DFT results

At the TASK level, Mn3CoNi4 (P4/mmm) (-1.5% biaxial strain in the (001) plane) shows a magnetic moment of 1.90 μB per atom. According to r2SCAN meta-GGA, calcium ferrite-type NaTi2O4 has a magnetic moment of 0.14 μB per atom. According to r2SCAN meta-GGA, D019 Fe3Ga (P63/mmc) (moments aligned in the same direction) has a magnetic moment of 1.84 μB per atom. According to DFT-LDA, CoNi7 (I4/mmm) has a magnetic moment of 0.74 μB per atom. According to AM05, Cs2RuCl5Br (I4mm) (uniaxial strain ∥ [100]: +1.5%, transverse dimensions constant) has a magnetic moment of 0.22 μB per atom. According to GGA-PBEsol, ScMn2Al5 (I4/mmm) ((001)-plane biaxial strain: -0.8%) has a magnetic moment of 0.00 μB per atom. According to MS1, MnAu2Sn (Fm-3m) (-1.5% [111] uniaxial strain) has a magnetic moment of 1.08 μB per atom. According to mBEEF, Ba2IrNiO6 (Fm-3m) has a magnetic moment of 0.50 μB per atom. According to HSE03, La2TbAg (I4/mmm) has a magnetic moment of 1.71 μB per atom. According to HSE06 hybrid DFT, PuRuB4 (Cmmm) (+1% [010] uniaxial strain) (remark: not the ground state) has a magnetic moment of 0.84 μB per atom. According to GGA-PBEsol, HoSeH (P-6m2) (remark: not the ground state) has a magnetic moment of 1.31 μB per atom. According to GGA-PBEsol, Ag2CuF4 (Cmce) ((001)-plane biaxial strain: +0.5%) has a magnetic moment of 0.14 μB per atom. At the LAK level, WCrSe6 (P4/nmm) shows a magnetic moment of 0.07 μB per atom. At the HSE06 hybrid DFT level, RbRh3O6 (C2/m) (on the lattice of RbCo3O6) shows a magnetic moment of 0.20 μB per atom. At the HSE03 level, Ru3Ge (Fm-3m) shows a magnetic moment of 0.96 μB per atom. At the r2SCAN+SOC level, BeFe2Si (P4/mmm) shows a magnetic moment of 0.33 μB per atom.